First-principles data

w-ZnO(0001) parallel-plate capacitor (IrAl(110) plates, shorted, V = 0), 8 cation planes thick, CsCl-type IrAl strained to fit the film, abrupt single-domain model by LDA on r²SCAN+rVV10 geometries (remark: the same calculation in HSE06 missed its lab check; the electrode is strained by up to 6.5%; an electrode reconstructed; a band edge is near the Fermi level in r2SCAN+rVV10, so carriers may spill into the film) -> n-type Schottky barrier with polarisation pointing away from the interface -0.70 eV, E_C − E_F at the interface that the polarisation points towards -0.40 eV, Schottky barrier for holes Φ_Bp (P away from the contact) 1.46 eV, E_F − E_V at the interface that the polarisation points towards 1.16 eV